Computed values

We ran r2SCAN on the (001) surface of intermetallic ScTiCu4In2 [P4/mmm, No. 123] (top layer ScIn, then 2 Cu) and found that its WF is 3.86 eV.
We ran r2SCAN on the (10-11) surface of lanthanum zirconium nickel germanide (LaZrNi2Ge2) [P-3m1, No. 164] (top layer half a plane of Zr, then Ni) and found that its WF is 3.39 eV.
When the vacancy–tantalum complex (VZr–TaHf) in ordered Hf0.5Zr0.5O2 [Pc, No. 7] (ordered alloy structure) is calculated with HSE06 (remark: some electrons of Ta_Hf–v_Zr(-7) may be the host's own; Ta_Hf–v_Zr(-7) may not be converged; Ta_Hf–v_Zr can rearrange into a lower defect), the magnetic moment (q = -7) is 0 μB.
We ran r2SCAN+rVV10 on a self-trapped electron in AcCl3 [P63/m] and found that its self-trapping energy EST is 0.11 eV, its level depth from the CBM (E_CBM − E) is 1.10 eV and its energy cost of the lattice distortion is 0.99 eV.
We ran r2SCAN on the (011) surface of intermetallic Mn2Al13 [P-1, No. 2] (top layer Al, then 2 Al) and found that its local moment on the manganese atoms nearest the surface is 2.67 μB.
When the nitrogen–carbon complex (NO–CO) in low quartz (SiO2) is calculated with HSE06 (remark: C_O–N_O(-3) may not be converged; shallow levels aren't counted), the minimum stable defect charge q is -3 e.
We ran HSE06 on the oxygen–oxygen complex (O(i)–O(i)) in beta-Si3N4 (remark: O_i–O_i can rearrange into a lower defect; the host may rearrange around O_i(-2)) and found that its binding energy of the complex ((O(i)-O(i))[2-] from O(i)[2-] + O(i)[0], isolated defects minus complex) is 1.75 eV.
We ran r2SCAN with HSE06 band edges on the yttrium self-interstitial (Y(i)) in 2H-YCuO2 [P63/mmc, No. 194] and found that its unpaired electron count at charge +3 is 0.00, its unpaired electron count at charge +2 is 1, its unpaired electron count at charge +1 is 0.00, its unpaired electron count at charge 0 is 1, its unpaired electron count at charge -1 is 0.00 and its unpaired electron count at charge -2 is 1.
When a missing strontium atom (VSr) in strontium titanium nitride (SrTiN2) [P4/nmm, No. 129] is calculated with r2SCAN with HSE06 band edges (remark: further charges may be stable), the unpaired electron count at charge +1 is 1 and the unpaired electron count at charge -2 is 0.00.
When a boron antisite on the nitrogen site (BN) in β-Li3BN2 (Wyck. 4e, frac. coords 0.07 0.56 0.78, defect's lowest-energy growth limit) is calculated with r2SCAN with HSE06 band edges, the formation energy with the Fermi level at midgap is 3.25 eV.
When the (110) surface of molybdenum chromium silicide (Mo4CrSi3) [I4/mcm, No. 140] (top layer half a plane of Si, then 2 Mo) is calculated with r2SCAN, the local moment on the chromium atoms nearest the surface is 2.13 μB.
We ran HSE06 on the hydrogen–silicon complex (H(i)–Si(Al)) in theta-Al2O3 (remark: shallow levels aren't counted) and found that its highest charge state in which the defect is stable is 2 e and its minimum stable defect charge q is 0 e.
We ran r2SCAN+rVV10 with HSE06 band edges on substitutional nitrogen on the tellurium site (NTe) in gallium aluminum telluride (GaAlTe3) [Cc, No. 9] (Wyckoff 4a (0.36, 0.42, 0.62), at the chemical potential limit that most favors the defect) and found that its formation energy E_f of the defect with charge 0 for a Fermi level at the top of the valence band is 2.84 eV and its formation energy E_f of the defect with charge -1 for a Fermi level at the top of the valence band is 2.88 eV.
We ran r2SCAN on the (110) surface of CuSi2P3 [Cc, No. 9] (top layer Cu, then P and Cu) and found that its WF is 4.78 eV.
When chromium selenide (CrSe3) [P21/c, No. 14] is calculated with r2SCAN+rVV10, the single-layer thickness (outermost atoms, center to center) is 3.74 angstrom, the interlayer d-spacing of the bulk is 6.52 angstrom and the closest interlayer contact distance is 3.68 angstrom.
When strontium ruthenium oxide (SrRuO4) [I41/a, No. 88] is calculated with r2SCAN, the formation energy per atom is -1.81 eV per atom.
We ran r2SCAN with HSE06 band edges on Al on Si's site in CaGeSiO5 [C2/c] (remark: further charges may be stable) and found that its unpaired electron count at charge 0 is 1 and its unpaired electron count at charge -1 is 0.00.
When the (010) surface of Ba(PF6)F [P-1, No. 2] (top layer half a plane of F, then F, from the bulk band edges) is calculated with HSE06, the EA is 1.19 eV.
When interstitial H in alpha-TeO2 [P41212] (in the growth that favours it most) is calculated with r2SCAN with HSE06 band edges (remark: further charges may be stable), the formation energy E_f of the defect with charge +1 for a Fermi level at the top of the valence band is -1.47 eV and the formation energy E_f of the defect with charge -1 for a Fermi level at the top of the valence band is 4.61 eV.
We ran r2SCAN with HSE06 band edges on Ge vacancy in Ge5Si11 [P1] (site 1a at 0.49 0.43 0.69) and found that its unpaired electron count at charge +1 is 1, its unpaired electron count at charge 0 is 0.00 and its unpaired electron count at charge -1 is 1.
We ran r2SCAN+rVV10 with HSE06 band edges on a missing nitrogen atom (VN) in strontium calcium bismuth nitride (SrCa2BiN) [P4/mmm, No. 123] (remark: further charges may be stable) and found that its ε(2+/+) − Ev is 0.57 eV, its Ec − ε(2+/+) is 0.26 eV, its ε(+/0) − Ev is 0.82 eV and its donor ionization energy (+/0) is 0.01 eV.
We ran r2SCAN with HSE06 band edges on ruthenium at an interstitial site (Ru(i)) in w-AlN (under the most favorable growth conditions for the defect) and found that its formation energy with the Fermi level at midgap is 7.91 eV.
When the (100) surface of Ni2AlO4 [Fd-3m] (ending in half a plane of Al over Ni2O4) is calculated with r2SCAN, the local moment on the nickel atoms nearest the surface is 1.02 μB.
We ran r2SCAN with HSE06 band edges on a missing gallium atom (VGa) in strontium gallium tantalum oxide (SrGaTaO5) [C2/c, No. 15] (under the most favorable growth conditions for the defect) (remark: further charges may be stable) and found that its formation energy with the Fermi level at midgap is 2.49 eV.
We ran r2SCAN on a neutral missing nickel atom (VNi) in zirconium nickel nitride (Zr4Ni2N) [Fd-3m, No. 227] (at the Ni-rich extreme) and found that its E_f is 1.90 eV.
When F on O's site in Ca4Si2O7F2 [P21/c] (site 4e at 0.3 0.54 0.84) is calculated with DD-RSH-CAM, the ε(+/-) − Ev is 6.99 eV and the Ec − ε(+/-) is 1.93 eV.
We ran r2SCAN with HSE06 band edges on Si on Ga's site in alpha-quartz-type GaAsO4 [P3121] and found that its unpaired electron count at charge +1 is 0.00, its unpaired electron count at charge 0 is 1 and its unpaired electron count at charge -1 is 0.00.
We ran r2SCAN+rVV10 on sodium thallium tin fluoride (NaTlSn2F6) [R3, No. 146] and found that its ΔE_hull is 48 meV atom⁻¹, its atomisation energy per atom is 4.00 eV per atom, its ρ is 5.04 g/cm^3 and its DFT+SOC formation energy is -2.401 eV per atom.
When NbSe2 [P-6m2] is calculated with r2SCAN+rVV10, the monolayer total magnetic moment is 1 μB per formula unit, the single-layer thickness (outermost atoms, center to center) is 3.35 angstrom, the single-layer strain on separation from the parent crystal is 0.0 %, the interlayer d-spacing of the bulk is 6.43 angstrom and the closest interlayer contact distance is 3.67 angstrom.
We ran r2SCAN on the yttrium–strontium complex (YZr–SrZr) in baddeleyite (ZrO2) (remark: the host may rearrange around Sr_Zr–Y_Zr(0); the host may rearrange around Sr_Zr–Y_Zr(-1)) and found that its acceptor ionization energy (0/-) is 0.17 eV.
When the (001) surface of sigma-Ta2Al [P42/mnm, No. 136] (top layer Ta6Al5, then 4 Ta and, on the other side, top layer 4 Ta, then Ta6Al5) is calculated with r2SCAN, the average surface formation energy is 2.55 J m-2 and the average tensile surface stress (τ11 + τ22)/2 is 2.1 N/m.
When a hafnium antisite on the lanthanum site (HfLa) in lanthanum copper hafnium nitride (LaCuHf2N4) [Cmcm, No. 63] is calculated with DD-RSH-CAM (remark: further charges may be stable), the ε(+/0) − Ev is 1.02 eV and the donor ionization energy (+/0) is 0.00 eV.